DFT results

## ScGaMgO4 in R3m, no. 160, +1.5% biaxial strain parallel to (10-10)
DFT-PBE results
computed bandgap: 2.98 eV

## Na2VMoO4 in C2/m, no. 12, +3% biaxial strain parallel to (010)
DFT-PBEsol results
remark: doubtful
computed bandgap: 0.00 eV